First-principles data

rhombohedral Zn4Y3KTe2 (space group R-3m) | r²SCAN | atomic volume 26 Å³/atom